* PdIn6 (space group P4/mmm): HSE06 (remark: doubtful: it includes the strain energy of another functional's geometry) heat of formation -0.19 eV atom⁻¹
* SrCaTe2 (space group P4/mmm): PBEsol heat of formation -1.67 eV atom⁻¹
* Ca2Au2AsSb (space group P3m1): OFR2 heat of formation -0.86 eV atom⁻¹
* Sc3SbTe2 (space group Immm): OFR2 (remark: doubtful: it includes the strain energy of another functional's geometry) heat of formation -1.18 eV atom⁻¹
* Hf4AlC2As (space group P-6m2): HSE06 (remark: doubtful: it includes the strain energy of another functional's geometry) heat of formation -0.93 eV atom⁻¹
* Cd7ZnSe8 (space group P3m1): SG4 heat of formation -0.53 eV atom⁻¹
* SrNi2Al (space group R-3m): HSE06 heat of formation -0.33 eV atom⁻¹
* AgGa3As2Te2 (space group P-4m2): LDA heat of formation -0.23 eV atom⁻¹
* PbSnSeTe (space group C2/m): PBEsol heat of formation -0.40 eV atom⁻¹
* Li3Sb (space group Fm-3m): PET-MAD-S 1.6+D3(BJ) (machine-learned potential) heat of formation -0.77 eV atom⁻¹
* Sn2TeS6 (space group P-31m): rVV10 heat of formation -0.34 eV atom⁻¹
* NiSn (space group P63/mmc): HSE06 heat of formation -0.28 eV atom⁻¹ [observed: NiSn (phase not stated): formation enthalpy -62.7 kJ/mol (298 K)]
* SnPbTi2O6 (space group I4mm): LDA (remark: doubtful: it includes the strain energy of another functional's geometry) heat of formation -2.67 eV atom⁻¹
* Cd2HgZn3S6 (space group P3m1): HSE06 heat of formation -0.76 eV atom⁻¹
* TiCu3S4 (space group P-43m): SOGGA heat of formation -0.63 eV atom⁻¹
* LaLuSbTe (space group R3m): optB86b-vdW heat of formation -1.30 eV atom⁻¹
* TaPt (space group Cmcm): OFR2 (remark: doubtful: it includes the strain energy of another functional's geometry) heat of formation -0.56 eV atom⁻¹
* Mg2InN (space group R-3m): PBEsol heat of formation -0.50 eV atom⁻¹
* Sc2ZnSnO6 (space group R3): HSE06 heat of formation -2.67 eV atom⁻¹
* Al2PSb (space group Pmc21): PET-MAD-S 1.6 (machine-learned potential) heat of formation -0.43 eV atom⁻¹
* HgZnSe2 (space group Cm): PET-MAD-S 1.6 (machine-learned potential) heat of formation -0.55 eV atom⁻¹
* ZnHfN2 (space group I41/amd): AM05 (remark: doubtful: it includes the strain energy of another functional's geometry) heat of formation -1.16 eV atom⁻¹
* KCdSbBrCl5 (space group P1): PBEsol+D3(BJ) (remark: doubtful: it includes the strain energy of another functional's geometry) heat of formation -1.29 eV atom⁻¹
* YCuP (space group P-62m): PBEsol heat of formation -0.87 eV atom⁻¹
* Ca2HfVSb4 (space group P2/m): HSE06 heat of formation -0.73 eV atom⁻¹
* MgCdZn2SeS3 (space group Cm): r2SCAN heat of formation -1.07 eV atom⁻¹
* BeMgSe2 (space group I-42d): LDA heat of formation -1.00 eV atom⁻¹
* B2 CoFe: r2SCAN heat of formation -0.23 eV atom⁻¹
* BiAlO3 (space group R-3): r2SCAN heat of formation -2.31 eV atom⁻¹
* Zr2S4Br3Cl (space group P1): LDA heat of formation -1.64 eV atom⁻¹
* YHfPtPd (space group F-43m): vdW-DF2 heat of formation -0.93 eV atom⁻¹
* Zn2Hg2Se2STe (space group Pm): r2SCAN+D4 (remark: doubtful: it includes the strain energy of another functional's geometry) heat of formation -0.47 eV atom⁻¹